First-principles data

We ran r2SCAN+rVV10 on the reaction O-H* + WCl6 → O-WCl5* + HCl (first ligand exchange) on OH-terminated α-cristobalite SiO2(101) with 4.9 OH nm⁻² as single silanols (1.63 nm² supercell) (remark: not checked against measurements) and found that its binding energy of the reactant to the surface (negative if bound) is -0.53 eV, its final-state energy with the by-product desorbed, referenced to the isolated reactants is -0.64 eV, its ΔE_rxn from separated reactants to products still adsorbed on the surface is -0.87 eV and its E_des of the gas-phase product is 0.24 eV.